{"compound": "hexagonal Co7P4", "space_group": "P-6m2, #187", "system": "neutral Co on the P site (9-fold site), 33 atoms/cell", "method": "HSE06", "electronic density of states near the Fermi level (within about 0.4 eV) [states/eV per atom]": 0.230, "spin polarization near the Fermi level [%]": 9.24, "total magnetization of the cell [μ_B]": 22.11, "max. atomic spin moment ms [μ_B]": 2.363}
{"compound": "rhombohedral ordered ScP0.5As0.5", "space_group": "R-3m, #166", "system": "neutral interstitial Li, 28 atoms/cell", "method": "r²SCAN+D3(BJ)", "electronic density of states near the Fermi level (within about 0.4 eV) [states/eV per atom]": 0.138}